(CH3)2NNH2 adsorbed on Ru(0001) precovered with 1.3 cod per nm² (1.59 nm² cell, cod: 1,5-cyclooctadiene) was studied in rev-vdW-DF2, where its nearest surface Ru distance from adsorbate N equals 2.19 Å, its largest C-N bond length inside the adsorbate equals 1.48 Å and its intramolecular N–N bond length of the adsorbed species equals 1.48 Å.